Calculated properties

Within DFT-PBE, the (010) surface of BiSeI (space group Pnma) (6.3 Å film) is found to have a mean distance to the nearest neighbour of 2.817 Å, a distance between the film's outermost nuclei of 4.251 Å and a shortest distance between two atoms of 2.546 Å.

Within DFT-PBEsol, a (11-20)-oriented surface of In2AlSb3 (space group #156) (thickness t = 4.5 Å) is found to have a mean distance to the nearest neighbour of 2.705 Å, a distance between the film's outermost nuclei of 3.043 Å and a shortest distance between two atoms of 2.620 Å.

A (010)-oriented surface of Ta3WMo2 (space group #38) (thickness t = 4.8 Å) was studied in DFT-r2SCAN, where its mean distance to the nearest neighbour equals 2.536 Å, its distance between the film's outermost nuclei equals 3.189 Å and its shortest distance between two atoms equals 2.415 Å.

Within DFT-PBEsol, a (001)-oriented surface of scheelite-type calcium selenate (thickness t = 8.7 Å) is found to have a mean distance to the nearest neighbour of 1.784 Å, a distance between the film's outermost nuclei of 7.674 Å and a shortest distance between two atoms of 1.654 Å.

Within DFT-r2SCAN, a (100)-oriented surface of PtCu (space group #12) (thickness t = 6.6 Å) is found to have a mean distance to the nearest neighbour of 2.549 Å, a distance between the film's outermost nuclei of 5.148 Å and a shortest distance between two atoms of 2.509 Å.

Within DFT-PBE, a (10-11)-oriented surface of boron subphosphide (B6P) (space group #166) (thickness t = 9.5 Å) is found to have a mean distance to the nearest neighbour of 1.756 Å and a distance between the film's outermost nuclei of 9.028 Å.

Within DFT-PBE, a (010)-oriented surface of ordered Sn0.5Ge0.5N (space group #46) (thickness t = 7.8 Å) is found to have a mean distance to the nearest neighbour of 1.924 Å, a distance between the film's outermost nuclei of 5.964 Å and a shortest distance between two atoms of 1.748 Å.

A (001) thin film of Pt2Ni3Cu (~12 Å thick ({101} of the parent tetragonal lattice), outermost Ni replaced by Pd) was studied in DFT (LDA) (remark: doubtful), where its mean distance to the nearest neighbour equals 2.509 Å, its height between the outermost atoms equals 10.62 Å and its distance from a replaced site to the nearest atom of the rest of the film equals 2.545 Å.

Within DFT-PBE, the (010) surface of CuSe2 (space group Pnnm) (15.6 Å film) is found to have a mean distance to the nearest neighbour of 2.433 Å, a distance between the film's outermost nuclei of 14.03 Å and a shortest distance between two atoms of 2.363 Å.

Within DFT-PBE, a (100)-oriented surface of WPt3 (space group #139) (thickness t = 3.9 Å) is found to have a mean distance to the nearest neighbour of 2.604 Å, a distance between the film's outermost nuclei of 3.053 Å and a shortest distance between two atoms of 2.574 Å.

Within DFT-PBEsol, the (11-20) surface of 4H-ZnS (space group P63mc) (3.8 Å film) is found to have a mean distance to the nearest neighbour of 2.237 Å, a distance between the film's outermost nuclei of 2.236 Å and a shortest distance between two atoms of 2.236 Å.

Within DFT-PBEsol, a (100)-oriented surface of ThCo2As2 (space group #129) (thickness t = 4.1 Å) is found to have a mean distance to the nearest neighbour of 2.359 Å, a distance between the film's outermost nuclei of 3.182 Å and a shortest distance between two atoms of 2.317 Å.

Within DFT-PBE, the (11-20) surface of In2BAs3 (space group P3m1) (6.1 Å film) is found to have a mean distance to the nearest neighbour of 2.324 Å, a distance between the film's outermost nuclei of 5.044 Å and a shortest distance between two atoms of 1.760 Å.

Within DFT-r2SCAN, the (001) surface of CaAg (space group Cmcm) (18.3 Å film) is found to have a mean distance to the nearest neighbour of 2.986 Å, a distance between the film's outermost nuclei of 16.15 Å and a shortest distance between two atoms of 2.806 Å.

Within PBE+D3(BJ), a sheet of TiSSe (space group P3m1) (2 layers) is found to have a mean distance to the nearest neighbour of 2.452 Å, a height between the outermost atoms of 8.733 Å and a mean spacing of the layers of 5.638 Å.

A (100)-oriented surface of Ti2GaSeS2 (space group #5) (thickness t = 10.6 Å) was studied in DFT-PBEsol, where its mean distance to the nearest neighbour equals 2.424 Å, its distance between the film's outermost nuclei equals 10.06 Å and its shortest distance between two atoms equals 2.261 Å.